DFT results

PET-OMat-S (machine-learned potential) run on MnFe2Co4Ni2 (P3m1) finished: lowest optical phonon at the zone centre (negative if imaginary) = 44.79 cm⁻¹
LDA run on scandium aluminum nitride Sc4AlN5 (I4/m, tetragonal) finished: calculated smallest direct gap = 1.044 eV
SevenNet-0 (machine-learned potential) run on lanthanum zinc nitride La3ZnN (P4/mmm, tetragonal) finished: energy of formation = -0.66 eV per atom
HSE12s run on Rh4Co6NiRu intermetallic (P-1, triclinic) finished: calculated band gap = 0.00 eV